Computed values

When a top Al atom (originally bonded to 5 F) carrying 2 CF3COO (the surface has 2 F fewer) on 5-coordinate surface site on α-AlF3(01-12) (cell area 1.92 nm²) is calculated with r²SCAN+rVV10 (remark: a state may be metastable), the net Bader charge on the Al atom is 2.65 e, the Σq_Bader over the ligands is -1.74 e, the Al atom outward displacement is 0.21 Å, the minimum Al-surface bond length is 1.77 Å and the number of surface bonds retained by the Al atom is 4.